PW91 run on Cu(111) surface (space group Fm-3m), 10.3 Å thick finished: electron work function = 4.72 eV [experiment: work function 4.85 eV ((111) face)]
PBE+D3(BJ) run on ScVAs2Cl2 (space group Pm), sheet, 2 layers (remark: doubtful) finished: electron work function = 4.81 eV